zircon-type ZrSiO4, (H_i + H_i) complex, charge -1, spin 1/2, about C1 symmetry, nucleus: Si with 4 O at 1.61 to 1.64 Å, 3.69 Å from the atom with the most spin
functional: PBEsol on HSE06 geometries
remark: this charge is never the stable one
net unpaired spin inside the atomic Voronoi polyhedron: 0.004 electrons

amorphous InGaZnO4 of low density (5.24 g/cm³), O atom (neighbours Zn at 1.92 Å (which has 4 O), Zn at 2.00 Å (4 O), In at 2.21 Å (5 O), In at 2.23 Å (6 O)), defect-free, quenched sample 5, 1 eV broadening, energy scale calibrated to ZnO's measured peak
functional: r2SCAN with half a core hole
remark: such values missed their lab check; a learned potential made the glass
onset energy of the oxygen K-edge NEXAFS spectrum at the 0.25 Mb level: 532.20 eV
E_centroid (O K-edge XAS, 528–548 eV): 538.78 eV
position of the 1st of 2 absorption peaks at the O K edge: 535.5 eV
O K-edge absorption peak energy (2nd of 2 peaks): 538.6 eV

C in place of Si close to the boundary between the SiO2 film and the 4H-SiC(11-20) substrate, 0.9 Å into the 4H-SiC from interface 1, at a site bonded to 3 C + 1 O
functional: HSE06
remark: one site in one model; one charge is only metastable; this method missed its lab check
ε(+1/0) − E_VBM, a-SiO2: 2.13 eV
depth of the (+1/0) defect level below the conduction band edge of amorphous SiO2: 5.34 eV
trap energy E_T − E_V for the -1/-2 transition, with E_V of 4H-SiC: 3.42 eV
ε(-1/-2) relative to the conduction band minimum of 4H-SiC, measured downward: -0.28 eV
ε(-1/-2) − E_VBM, a-SiO2: 5.82 eV
depth of the (-1/-2) defect level below the conduction band edge of amorphous SiO2: 1.65 eV

bare Ir(111), ordered monolayer of the amine C18H39N (R-NH2 → RNH2*, R = octadecyl), 5.24 molecules per nm², 1 per cell
functional: r2SCAN+rVV10 on rev-vdW-DF2 geometries
remark: not checked against measurements
substrate work function before coating: 5.64 eV

wurtzite AlN, (S_N + Hf_Al) complex, charge +1, spin 1/2, about Cs symmetry, nucleus: Al with 4 N at 1.86 to 1.96 Å, 2.83 Å from the atom with the most spin
functional: PBEsol on HSE06 geometries
remark: the isotropic part lacks core polarization
²⁷Al isotropic hyperfine coupling constant: 27.9 MHz
²⁷Al anisotropic hyperfine constant b (A∥ = a + 2b): 0.31 MHz

GeSe (amorphous), reaction Ge-Se + H2O → Ge-OH + H-Se of one molecule with one Ge-Se bond, at one 2.52 Å bond picked for a low transition state, with the attacked Ge bonded to 3 Se, and the leaving Se to 2 Ge at an angle of 89° to the bond
functional: PBE0-D3(BJ) on r2SCAN+rVV10 geometries
remark: a learned potential made the glass; the attacked bond doesn't fully break; a higher saddle may lie on the way
calculated electronic gap of the cell at k = 0 in the transition state (TS): 1.89 eV

amorphous gallium-zinc oxide (1:1 Ga:Zn), Zn atom (bonded to 4 O; 3.84 Å from the defect) at an O vacancy with one H 2.2 Å away (charge -1; as H on metal; the missing O was bonded to 1 Ga and 3 Zn; the metals nearest to the vacant site are Zn at 1.5 Å, Zn at 1.9 Å, Zn at 2.1 Å, Ga at 2.3 Å and Ga at 3.4 Å)
functional: LAK on r2SCAN geometries
remark: such values missed their lab check; a learned potential made the glass; the structure isn't a minimum in HSE06; metals trap two of the electrons
⁶⁷Zn quadrupolar coupling constant C_Q: 20.5 MHz

reaction Rh(Me-amd)(CO)2* → Rh(Me-amd)(CO)* + CO* on Rh(111) precovered with 5.1 C2H5 per nm², 1.57 nm² cell, Me-amd: N,N'-dimethylacetamidinate
functional: harmonic transition-state theory on RPBE//rev-vdW-DF2
remark: a ligand is bound by another atom than usual; may be too fast, as any rise to the separated fragments isn't counted; the reactant is unbound in this method, so this means little
log10(k_f/s⁻¹) at 200 °C: 13.0
log10(k_f/s⁻¹) at 300 °C: 13.1
log10(k_f/s⁻¹) at 400 °C: 13.1

substitutionally Si-doped MgZnO2 (Pmc21, 6.25% of Mg sites, 1.3×10²¹ cm⁻³), ordered alloy, periodic array of neutral dopants, at the undoped r2SCAN lattice, no spin-orbit coupling
functional: TASK on r2SCAN geometries
remark: not checked against measurements
impurity scattering potential for electrons (rms matrix element times cell volume) at q = 0.74 Å⁻¹ and 1.26 eV from the conduction band edge: 66 eV Å³

wurtzite GaN with 8.33% Sr and 8.33% Sn on the cation sublattice, stress-free, one quasi-random Ga40Sr4Sn4N48 cell
functional: PBEsol
remark: not checked against measurements
static dielectric constant perpendicular to c at fixed strain: 11.44
c-axis static dielectric constant, strain-clamped: 12.81

a shorted capacitor of wurtzite Al0.67Sc0.33N (0001) between Mo(110) electrodes, 8 cation planes thick, ordered alloy with zigzag chains of the rarer cation, bcc Mo strained to fit the film, abrupt single-domain model, with Al in place of the metal of the electrode's first plane at its top interface, polarized toward the top interface
functional: PBEsol with a finer k-mesh on r2SCAN+rVV10 geometries
remark: the same calculation in HSE06 missed its lab check; an electrode reconstructed
Φ_n (P pointing away from the interface): 0.81 eV
electron barrier Φ_e at the interface with positive bound polarization charge: 1.09 eV
hole barrier height for polarization directed away from the interface: 2.05 eV
p-type Schottky barrier with polarisation pointing towards the interface: 1.77 eV

polar o-phase (Pca21) Hf0.5Zr0.5O2 (001) film with 4 layers of metal ions and vacuum on both sides, polar axis c, Hf and Zr in alternate planes, 1×2 cell, with 1 × (O²⁻ added on the positive face and O²⁻ taken off on the negative face) per 53 Å² cell
functional: PBEsol on r2SCAN+rVV10 geometries
remark: not checked against measurements; it may have no barrier to the lower form; rough, as the bare film leaves this phase; only metastable
E(film with charges on its faces) − E(bare film), per charge pair: 2.383 eV

O-for-N substitution at a threefold N bonded to two Si and one Ga, close to the interface between Si3N4 and the polar faces of Al0.25Ga0.75N, 1.4 Å into the amorphous Si3N4 from interface 1, the metal face, (0001), of Al0.25Ga0.75N against Si3N4
functional: r2SCAN
remark: one site in one model; one charge is only metastable; the glass itself may hold the carrier; the defect moves or rebonds away from this site; the carrier is trapped on other atoms nearby; the same calculation in HSE06 missed its lab check
thermodynamic charge transition level ε(+1/0) referenced to the Al0.25Ga0.75N valence band maximum: 0.63 eV

molybdenite (MoS2) [P6_3/mmc], (W_Mo + C_S) complex, 2H polytype, at the measured lattice, charge -1, Cs symmetry, local vibrational mode: the 2nd highest of 3
functional: r2SCAN
fractional contribution of the defect's carbon atom to the kinetic energy of the mode: 0.90
kinetic energy fraction of the mode localized on the larger contributor of the 2 Mo neighbors at 2.05 Å from the defect C: 0.03
squared amplitude of the normalised mass-weighted eigenvector on a Mo atom 2.05 Å from the defect C, smaller of 2 such values: 0.02
tilt of the defect C atom's oscillation direction away from the c-axis: 28 deg

non-crystalline In–Ga–Zn oxide with [In]:[Ga]:[Zn] = 1:2:1, Zn atom (bonded to 4 O; 2.31 Å from the defect) at an O vacancy (charge +2; the missing O was bonded to 1 In, 1 Ga and 1 Zn; nearest metals In at 2.1 Å, Zn at 2.3 Å, Ga at 2.6 Å, Ga at 3.7 Å and Ga at 3.9 Å)
functional: HSE06 on r2SCAN geometries
remark: such values missed their lab check; a learned potential made the glass; the sign means little, as η is near 1
⁶⁷Zn quadrupolar coupling constant C_Q: -38.5 MHz

Mo/o-Hf0.5Zr0.5O2/Mo stack in short circuit ((001)-oriented Pca2_1 film, (110)-oriented metal), 8 cation planes thick, ordered alloy, bcc Mo strained to fit the film, abrupt single-domain model, polarization counted from cubic fluorite, with Hf in place of all the outermost cations at its top interface, polarized toward the top interface
functional: TASK on r2SCAN+rVV10 geometries
remark: not checked against measurements
through-thickness electric field in the film (positive along P, negative against it): -0.2 MV/cm

interstitial hydrogen near the interfaces of a Hf0.5Zr0.5O2/SiO2 bilayer dielectric on Si(001), 1.7 Å into the amorphous SiO2 from interface 2, the first interface of SiO2 with Hf0.5Zr0.5O2, bonded to 1 O at charge +1, bonded to 2 Hf at charge -1
functional: HISS
remark: one site in one model; its depth differs with its charge; the same calculation in HSE06 missed its lab check
effective correlation energy U (negative for negative-U behavior), charge state 0: -4.57 eV

rutile SnO2 [P4_2/mnm], (Zn_Sn + Al_Sn) complex, charge -2, spin 1/2, about Cs symmetry, nucleus: Sn with 6 O at 2.02 to 2.09 Å, 4.8 Å from the atom with the most spin
functional: r2SCAN on HSE06 geometries
net unpaired spin inside the atomic Voronoi polyhedron: -0.001 electrons

amorphous Na2Si2O5, one H2O molecule, at one cell's bottleneck, in a ring of 1 Na, 6 Si and 7 O atoms, centred 1.18 Å from the nearest atom of the undisturbed glass, closest contact H to O 1.43 Å
functional: r2SCAN+rVV10
remark: not checked against measurements; a learned potential made the glass; bonds of the glass change; for the intact gas, which may also react with the glass; one of the path's saddles is unconfirmed, so the barrier may be too low; a lower path may be missing
E_a for permeation (highest transition state on the easiest route through the glass vs. the free gas): 0.14 eV
diffusion energy barrier ΔE_diff (top of the easiest pathway through the glass, with the lowest-energy site as zero): 1.52 eV
ZPE correction to the activation energy of permeation: 0.09 eV

monoclinic ZrO2 [P2_1/c], C_O, on the O site with 4 Zr neighbours at a mean 2.21 Å, net spin 0 μB at charge 0 and 1 μB at charge -1, in a metastable form at charge 0
functional: HSE06
remark: one charge is never the lowest (negative U); a lower electronic state was found; the host also self-traps holes; such energies were too low in their lab check
photon energy of vertical emission on hole capture at charge -1, if radiative: 0.86 eV

the gas-phase ion-pair formation e⁻ + La(NH2)(OEt)2 → La(OEt)2⁺ + NH2⁻ + e⁻
functional: ωB97M-V//ωB97X-D3(BJ)
remark: not checked against measurements
thermodynamic energy threshold E_thr at 0 K: 7.94 eV

Au on Ni's site in amorphous Ni55W45, mean over sites
functional: r2SCAN
remark: a learned potential made the glass
net Bader charge of Au: -0.91 e
Bader region volume of the Au atom: 17.2 Å^3
local magnetic moment of Au: 0 μ_B
d_min(Au–X), X = any neighbouring atom: 2.45 Å

amorphous gallium-zinc oxide (1:2 Ga:Zn), O atom (bonded to 4 Zn; 3.68 Å from the defect) at an O vacancy (charge +2; the missing O was bonded to 1 Ga and 3 Zn; nearest metals Ga at 1.8 Å, Zn at 2.2 Å, Zn at 2.3 Å, Zn at 2.3 Å and Zn at 3.1 Å)
functional: r2SCAN
remark: such values missed their lab check; a learned potential made the glass
nuclear quadrupole coupling constant C_Q of ¹⁷O: -2.30 MHz
asymmetry parameter of the nuclear quadrupole interaction: 0.81

gas-phase dissociative ionization e⁻ + LaCp2H → LaCpH⁺ + Cp + 2 e⁻
functional: r2SCAN-D4//ωB97X-D3(BJ)
remark: not checked against measurements
thermodynamic energy threshold E_thr at 0 K: 9.13 eV

Ta2C [P-3m1], Cd_Ta, rich limits set by the pure elements or spontaneous vacancies, ignoring other compounds
functional: r2SCAN
remark: not checked against measurements
dissolution energy of Cd from bulk Cd (Ta-rich): 3.72 eV
dissolution energy of Cd from bulk Cd (C-rich): 2.63 eV

VN [P-6m2], Ti_i migration
functional: optB86b-vdW on r2SCAN geometries
remark: not checked against measurements; a lower path may be missing
barrier to migration parallel to the (001) plane: 1.09 eV
solution energy at the highest saddle point, relative to bulk Ti: 9.75 eV
diffusion barrier between interstitial sites, excluding paths that rest on a host atom's site: 1.23 eV

gaseous Ga(OH)(Me-amd)2, name: bis(N,N'-dimethylacetamidinato)(hydroxo)gallium
functional: binary-encounter-Bethe (BEB) theory on Hartree-Fock orbitals with an ωB97M-V threshold
remark: not checked against measurements
total electron-impact ionization cross section at 8 eV: 0.219 Å²
total electron-impact ionization cross section at 10 eV: 1.08 Å²
total electron-impact ionization cross section at 12 eV: 2.05 Å²
total electron-impact ionization cross section at 15 eV: 4.46 Å²
total electron-impact ionization cross section at 20 eV: 10.9 Å²
total electron-impact ionization cross section at 30 eV: 21.0 Å²

IrAl3 [P63/mmc], cleavage on the (10-10) plane, Na3As-type structure, a cut that shares one atomic plane's atoms between the two sides, with Al outermost on both sides
functional: r2SCAN
remark: not checked against measurements; this cut was chosen for its relaxed work, and a flat one may break fewer bonds
rigid W_sep (both faces together, unrelaxed): 2.63 J/m^2
ideal cleavage strength (rigid separation): 20.7 GPa
opening displacement at peak traction: 0.45 Å
ideal work of separation per severed bond (no relaxation): 0.34 eV

non-crystalline In–Ga–Zn oxide with [In]:[Ga]:[Zn] = 1:3:6, O atom (neighbours Ga at 1.84 Å (which has 4 O), Zn at 1.84 Å (3 O), Ga at 1.87 Å (4 O); 3.2 Å from the defect) at an O vacancy (charge +2; the missing O was bonded to 2 Ga and 1 Zn; nearest metals Ga at 1.8 Å, Zn at 1.9 Å, Ga at 2.7 Å, In at 3.1 Å and Zn at 3.1 Å)
functional: r2SCAN with a full core hole
remark: such values missed their lab check; a learned potential made the glass
E_onset(with defect) − E_onset(without defect) for the same atom's O K-edge absorption: -0.05 eV
change in oxygen K-edge X-ray absorption centroid energy from that of the same atom without the defect: 0.16 eV

elementary step SiClOCH3* → SiOCH3* + Cl* on the Si-terminated ZrSi2(021) surface, axes c < a < b
functional: optB88-vdW//rev-vdW-DF2
remark: not checked against measurements
energy change of the surface reaction, each species adsorbed on its own: -0.64 eV

low-cristobalite SiO2(101) carrying 4.9 single (Q³) SiOH groups per 100 Å², reaction O-H* + Ti(OtBu)4 → O-Ti(OtBu)3* + tBuOH (first ligand exchange), 1.63 nm² cell
functional: transition-state theory on r2SCAN+rVV10
remark: this method missed its lab check on barriers
log10(k_f/s⁻¹) at 100 °C starting from the adsorbed pre-reaction complex: 7.7
log10(k_f/s⁻¹) at 200 °C starting from the adsorbed pre-reaction complex: 8.8
log10(k_f/s⁻¹) at 300 °C starting from the adsorbed pre-reaction complex: 9.5
log10(k_f/s⁻¹) at 400 °C starting from the adsorbed pre-reaction complex: 10.0

Co(CO)4* → Co(CO)3* + CO* on I-precovered, Si-terminated CoSi2(111) (5.4 I/nm²), 1.12 nm² cell
functional: harmonic transition-state theory on optB88-vdW//rev-vdW-DF2
remark: the same calculation in rev-vdW-DF2 missed its lab check on clean surfaces' barriers; the barrier may be too high, as the path starts above the reactants' lowest state; may be too fast, as any rise to the separated fragments isn't counted
log10(k_f/s⁻¹) at 200 °C: 6.6
log10(k_f/s⁻¹) at 300 °C: 7.5
log10(k_f/s⁻¹) at 400 °C: 8.2
log10 γ (reaction probability per gas-phase collision with the surface, no blocking by the layer, 300 °C): -2.0